Computed values

At the PBEsol ΔSCF on r2SCAN geometries level, the point defect Sb_Zr in monoclinic ZrO2 (charge +1, atom: Zr with 7 O at 2.04 to 2.26 Å, 3.9 Å from the defect) (remark: such values missed their lab check, which had only other elements) shows an E_B(Zr 3d) − E_B(Zr 3d, perfect crystal) of 0.31 eV.